Computed values

## Si(100)-(2×1), with one H on each dimer atom, then modified (H replaced by F: 1.7 per nm²), recoil ejection of SiF from the surface, kick along the outward normal to the group SiF as a whole, which has 3 Si-Si bonds to the surface and whose Si lies 1.51 Å below the highest atom, 1.18 nm² cell at 0 K
r2SCAN molecular dynamics results
remark: this method missed its lab check on differences between elements' cohesive energies; the threshold for a recoil of one of its atoms alone could be quite different
threshold energy for recoil ejection: 8.46 eV
threshold recoil energy as a multiple of the removal energy without relaxation: 1.32

## (100) face of Si₀.₅Ge₀.₅, 2×1 reconstructed and covered with one hydrogen per dimer atom, after gaining 2.4 HF units per square nanometer, recoil ejection of GeH2 from the surface, kick along the outward normal to the group GeH2 as a whole, which has 1 Ge-Si and 1 Ge-Ge bonds to the surface and whose Ge lies 2.98 Å below the highest atom, 1.22 nm² cell at 0 K
r2SCAN molecular dynamics results
remark: not checked against measurements
threshold energy for recoil ejection: 5.49 eV
threshold recoil energy as a multiple of the removal energy without relaxation: 1.24

## α-quartz SiO2(0001) with 9.7 geminal silanols per nm², then modified (OH replaced by F: 6.3 per nm²), recoil ejection of SiF2 from the surface, kick along the outward normal to the group SiF2 as a whole, which has 2 Si-O bonds to the surface and whose Si lies 1.28 Å below the highest atom, 1.44 nm² cell at 0 K
r2SCAN molecular dynamics results
remark: not checked against measurements; may be off, as the trajectory didn't conserve energy well; the threshold for a recoil of one of its atoms alone could be quite different
threshold recoil energy (at which the Si leaves as SiF2O): 17.3 eV

## Cl/Cu(100) at a coverage of 1.0 atoms/nm², recoil ejection of Cl from the surface, kick along the outward normal to the Cl atom, which has 4 Cl-Cu bonds to the surface and is outermost, 1.01 nm² cell at 0 K
r2SCAN molecular dynamics results
remark: this method missed its lab check on differences between elements' cohesive energies; the fragment may still share charge with the slab where its flight was stopped
threshold energy for recoil ejection: 3.67 eV
threshold recoil energy as a multiple of the removal energy without relaxation: 1.02